DFT results

Crystal, Symmetry, Functional, Remark, Formation energy from the elements [eV per atom]
rhombohedral Au1 In1 La1 Pd1, R3m, r²SCAN+SOC, doubtful: it includes the strain energy of another functional's geometry, -0.80
monoclinic Ba3 Ca1 N2 Sb2 Zn2, Pm, PBEsol, -, -0.76
monoclinic Hf1 Lu3 N4 Sc1, Cm, OFR2, doubtful: it includes the strain energy of another functional's geometry, -1.81
rhombohedral TlAsF6 (thallium hexafluoroarsenate), R-3, HSE06, -, -2.25